Simulation summary

LiSr2AgP2 (P-6m2) | AM05 | formation energy -0.85 eV/atom
γ''-NbNi3 (I4/mmm), +1% uniaxial strain along [110] | LDA | calculated band gap 0.00 eV
HfPbO4 (I41md) | SCAN+rVV10 | volume 13.1 Å³/atom
Ti4Ga3 (P6/mmm) | PET-MAD-S 1.6 (machine-learned potential) | elastic constant C44 99.89 GPa | Poisson's ratio (Hill average) 0.184 | longitudinal speed of sound in a polycrystal 6.045 km/s | transverse speed of sound in a polycrystal 3.761 km/s | elastic Debye temperature 494.8 K
SrCaSe6 (P-4) | r2SCAN | hole mass (harmonic mean over directions) 1.117 m_e
SrGaInS4 (P4/nbm) | r2SCAN+D3(BJ)-ATM+SOC | electron effective mass 0.42 m_e
MoO2Cl2 (molybdenum dioxydichloride) (Pmc21) | r2SCAN+rVV10 | density 2.763 g/cm³ | mean distance to the nearest neighbour 1.949 Å | lattice constant a 7.901 Å | lattice constant b 3.923 Å | lattice constant c 7.711 Å | mean distance from Mo to its 2 nearest neighbours 1.722 Å [lab value: MoO2Cl2 (phase not stated): density 3.31 g/cm³ (290 K)]
ZrIrAuAl (F-43m) | LDA | volume 16.5 Å³/atom
chalcopyrite CdSiAs2 (I-42d), +1.5% shear strain between [110] and [001] | B3LYP+SOC | lowest optical phonon at the zone centre (negative if imaginary) 56.35 cm⁻¹
Al3BN2P2 (P-4m2), +2.4% (001) biaxial strain | TASK | calculated band gap 1.36 eV
ZrSn2S5Se (P3m1), -0.8% biaxial strain in the (0001) plane | SCAN+rVV10 | calculated band gap 0.85 eV
Mg2Zn3CdSe2Te4 (C2) | r2SCAN | density 4.892 g/cm³ | mean distance to the nearest neighbour 2.610 Å | lattice constant a 6.157 Å | lattice constant b 18.36 Å | lattice constant c 6.158 Å | β of the conventional cell 90.36 °
LuAl2N3 (Imm2) | HSE06 | formation energy -1.41 eV/atom
Au9CdIn2 (P-3m1) | PBEsol+SOC | density of states within about 0.4 eV of the Fermi level 0.330 states/eV per atom
MgCdAl4O8 (F-43m) | vdW-DF2 | bulk modulus 152 GPa
Pt2AgAu5 (I4/mmm) | PBEsol+SOC (remark: doubtful: it includes the strain energy of another functional's geometry) | formation energy 0.03 eV/atom
alpha-tin(II) oxide (P4/nmm), -3% uniaxial strain parallel to [110] | rVV10 | calculated smallest direct gap 2.033 eV [lab value: unstrained SnO (P4/nmm): smallest direct gap 2.27 eV]
ThSiSe (I4/mmm) | PBEsol | volume 22.8 Å³/atom
PtNO2F6 (Cmmm), at 6 GPa | BLYP+SOC (remark: doubtful: the run may have ended in a false, metastable or unconverged electronic or spin state) | magnetic moment 0.01 μB/atom
KAgBr2 (P4/nmm) | r2SCAN+D3(BJ)-ATM | mean electronic relative permittivity 3.221 | long-wavelength refractive index (mean over directions) 1.795 | birefringence (extraordinary less ordinary index) -0.056
AgAl3 (P21/m) | OFR2 | volume 16.1 Å³/atom
FeNi2MgN (P4/mmm) | MACE-MPA-0 (machine-learned potential) | highest zone-centre vibration of the computed cell 586.2 cm⁻¹
Li3ClI2 (Imm2), +1.5% (001) biaxial strain | PBEsol | lowest optical phonon at the zone centre (negative if imaginary) 44.07 cm⁻¹ | mean electronic relative permittivity 3.135 | long-wavelength refractive index (mean over directions) 1.770
TiMo7 (Cmmm) | PBEsol | lowest optical phonon at the zone centre (negative if imaginary) 177.7 cm⁻¹ | electron-phonon coupling constant λ 0.248 | electrons' mean free path at 300 K 17.27 nm